Simulation summary

tetragonal LaBiAl$_{2}$O$_{6}$ in I4mm, #107 by DFT-PBEsol (remark: doubtful: the cell and its end members may not have kept one structure) → mixing energy relative to BiAlO$_{3}$ and LaAlO$_{3}$ in the P4mm structure 5.464 meV atom⁻¹